1. FePd2Ag (space group R3m): r2SCAN imaginary part of the dielectric constant due to interband transitions at 3 eV 13, imaginary part of the dielectric constant due to interband transitions at 5 eV 4.9
2. Sr8Rh3Ag2 (space group Cmmm): r2SCAN volume 32.5 Å^3/atom
3. KAcSeS (space group R3m): HSE06 calculated E_gap 3.45 eV
4. Cr5Mn6Al (space group Cmmm): r2SCAN Cr-3d N(EF) per eV per Cr atom 0.83, Mn-3d N(EF) per eV per Mn atom 0.25, Al-3p N(EF) per eV per Al atom 0.25
5. HfNbB4 (space group P6/mmm): r2SCAN bulk modulus 276 GPa
6. Rb3Pr3P4S16 (space group P-1): r²SCAN+rVV10 modulus of elasticity in shear 10.6 GPa, Young modulus 27.1 GPa, lateral contraction ratio ν 0.28, mass density 3.16 g/cm³, B 19.4 GPa, universal anisotropy factor AU 1.6
7. KFeTeO6 (space group P312): r²SCAN+U CBM effective mass 3.40 mₑ
8. LaNi4Rh (space group Cmmm): r2SCAN bulk modulus 153 GPa
9. MgMnP (space group P4/nmm): r2SCAN plasma frequency 1.74 eV, root-mean-square Fermi velocity 2.23 ×10⁵ m/s, ρλ 39.3 ×10⁻¹⁶ Ω m², ωp,min 1.37 eV, maximum Drude plasma frequency 1.90 eV, ρλ product along the best axis 34.1 ×10⁻¹⁶ Ω m²
10. GdYS2F2 (space group P4mm): r2SCAN magnetic moment 0.00 μB per atom
11. CaTe3O8 (space group C2/c): r²SCAN shifted to the HSE06 gap refractive index for 589 nm light polarised parallel to the b-axis 2.09, n at 589 nm along the indicatrix axis 22° from the crystallographic c axis 2.14, refractive index at 589 nm for light polarized at 47° to a 2.27 [measured: refractive index = 2.095 (carlfriesite, single crystal, at 589 nm)]
12. LaRuAl4Si2 (space group P4/mmm): r2SCAN plasma frequency 3.57 eV, root-mean-square Fermi velocity 5.03 ×10⁵ m/s, ρλ 21.2 ×10⁻¹⁶ Ω m², ωp,min 2.75 eV, maximum Drude plasma frequency 3.92 eV, ρλ product along the best axis 18.3 ×10⁻¹⁶ Ω m²
13. SrHPO3·H2O (space group P2_1/c): r²SCAN+rVV10 second-order elastic constant C11 47.4 GPa, second-order elastic constant C12 23.3 GPa, second-order elastic constant C13 35.5 GPa, second-order elastic constant C22 104 GPa, second-order elastic constant C23 37.0 GPa, second-order elastic constant C33 92.0 GPa
14. W2MoSi6 (space group C222): r2SCAN second-order elastic constant C11 460 GPa, second-order elastic constant C12 80.3 GPa, second-order elastic constant C13 141 GPa, second-order elastic constant C22 458 GPa, second-order elastic constant C23 144 GPa, second-order elastic constant C33 451 GPa
15. Rb2PuCl6 (space group P6_3mc): r²SCAN+rVV10 NN Pu–Cl separation 2.59 Å, NN Rb–Cl separation 3.51 Å
16. C21H40N8O11 (space group P1): r²SCAN+rVV10 Bader partial charge averaged over C sites 0.69 e, Bader partial charge averaged over H sites 0.25 e, Bader partial charge averaged over O sites -1.26 e, Bader partial charge averaged over N sites -1.33 e